Simulation summary

DFT (r2SCAN) predicts that Ga$_{5}$CuO$_{8}$ (F$\bar{4}$3m) (evaluated at temperature T = 300 K) has a frequency below which phonons contribute 50% of κ$_{L}$ of 61 cm^-1 and a frequency below which phonons contribute 90% of κ$_{L}$ of 299 cm^-1.
DFT (r2SCAN) predicts that SrLaGaO4 (I4mm) has a largest thickness-shear coupling k² of 5.3 %, a largest effective e$_{31}$ of a substrate-clamped film of 1.15 C/m² and a maximum energy harvesting figure of merit of 6.8 GPa.